Simulation summary

LC-ωPBE-D3(BJ)/SMD//B3LYP-D4 with no outer waters predicts that the aqueous conversion of [Ce(NH2O)(H2O)6]²⁺ (distorted dodecahedral, doublet, ligand bound by 1 O on N and 1 amine N) to [Ce(NH2O)(H2O)7]²⁺ (capped square antiprismatic, doublet, ligand bound by 1 O on N and 1 amine N) (balanced by liquid water; ligand, in any protonation state: hydroxylamine) (remark: not checked against measurements) has a ΔG° at 25 °C of 6.6 kJ mol⁻¹.

ωB97M-V/SMD//B3LYP-D4 with no outer waters gives the aqueous conversion of [Zr(NCS)(OH)3(H2O)2] (distorted octahedral, singlet, ligand bound by 1 N) to [Zr(NCS)(OH)3(H2O)3] (capped octahedral, singlet, ligand bound by 1 N) (balanced by liquid water; ligand, in any protonation state: thiocyanate) (remark: not checked against measurements) a ΔG° at 25 °C of 29.7 kJ mol⁻¹.

r2SCAN-D4/SMD//B3LYP-D4 with no outer waters predicts that the aqueous conversion of [Co(C2O4)(H2O)4]⁺ (octahedral, singlet, ligand bound by 2 carboxyl O) to [Co(C2HO4)(OH)(H2O)3]⁺ (octahedral, quintet, ligand bound by 2 carboxyl O, protonated at carboxyl O) (balanced by liquid water; ligand, in any protonation state: oxalate) (remark: not checked against measurements) has a ΔG° at 25 °C of 46.0 kJ mol⁻¹.

LC-ωPBE-D3(BJ)/SMD//B3LYP-D4 with no outer waters predicts that the aqueous conversion of [MoO2(C2H4NO2)(OH)(H2O)] (distorted octahedral, singlet, ligand bound by 1 amine N and 1 carboxyl O) to [MoO2(C2H4NO2)(OH)] (trigonal bipyramidal, singlet, ligand bound by 1 amine N and 1 carboxyl O) (balanced by liquid water; ligand, in any protonation state: glycinate) (remark: not checked against measurements) has a ΔG° at 25 °C of 1.7 kJ mol⁻¹.

PBE0-D3(BJ)/SMD//B3LYP-D4 with no outer waters gives the aqueous conversion of [La(OH)4(H2O)]⁻ (distorted trigonal bipyramidal, singlet) to [La(OH)4]⁻ (tetrahedral, singlet) (stoichiometry completed with H₂O(l)) (remark: not checked against measurements) a ΔG° at 25 °C of -3.2 kJ mol⁻¹.

LC-ωPBE-D3(BJ)/SMD//B3LYP-D4 with no outer waters gives the conversion of [SiF4(H2O)2] (OC-6, S = 0) into [SiF4(H2O)] (TBPY-5, S = 0) under aqueous conditions (stoichiometry completed with H₂O(l)) (remark: not checked against measurements) a ΔG° at 25 °C of 8.2 kJ mol⁻¹.

PBE0-D3(BJ)/SMD//B3LYP-D4 with no outer waters gives the aqueous conversion of [Nb(SO4)(OH)3(H2O)2] (distorted octahedral, singlet, ligand bound by 1 sulfuryl O) to [NbO(SO4)(OH)(H2O)3] (octahedral, singlet, ligand bound by 1 sulfuryl O) (balanced by liquid water; ligand, in any protonation state: sulfate) (remark: not checked against measurements) a ΔG° at 25 °C of 7.1 kJ mol⁻¹.

ωB97M-V/SMD//B3LYP-D4 with no outer waters gives the aqueous conversion of [Ce(HO2)(H2O)7]³⁺ (distorted capped square antiprismatic, singlet, ligand bound by 1 O and 1 OH, protonated at coordinated O) to [Ce(HO2)(H2O)8]³⁺ (bicapped square antiprismatic, singlet, ligand bound by 1 O and 1 OH, protonated at coordinated O) (balanced by liquid water; ligand, in any protonation state: peroxide) (remark: not checked against measurements) a ΔG° at 25 °C of 18.4 kJ mol⁻¹.